Simulation summary

PBEsol run on rhombohedral MgP2Ru [R3m], at the lattice parameters of CdRuP2 finished: mean carrier speed at the Fermi energy = 3.332 10⁵ m/s
r2SCAN run on AuCu3-type LaPb3 (remark: doubtful) finished: mean carrier speed at the Fermi energy = 5.388 10⁵ m/s
r2SCAN run on cubic tungsten triselenide [Pm-3m] (remark: doubtful) finished: mean carrier speed at the Fermi energy = 5.610 10⁵ m/s
PBEsol run on tetragonal FeMnNi [I4mm], (001)-plane biaxial strain: +1.5% finished: mean carrier speed at the Fermi energy = 2.474 10⁵ m/s, ⟨σ_∥⟩ (tension positive) = 5.339 GPa
optB86b-vdW run on tetragonal BiIn2Sb [P4mm], 6 GPa (remark: doubtful) finished: mean carrier speed at the Fermi energy = 7.480 10⁵ m/s
PBE+D4 run on rhombohedral AlGa [R-3m], (0001)-plane biaxial strain: -2% (remark: doubtful) finished: mean carrier speed at the Fermi energy = 14.28 10⁵ m/s
PBEsol run on WSi [Cmmm] (remark: doubtful) finished: mean carrier speed at the Fermi energy = 8.116 10⁵ m/s
PBEsol run on cubic trinickel silicide [Pm-3m] finished: mean carrier speed at the Fermi energy = 1.682 10⁵ m/s, orientationally averaged unscreened plasma frequency = 1.845 eV, directionally averaged resistivity–mean free path product = 24.24 10⁻¹⁶ Ω m²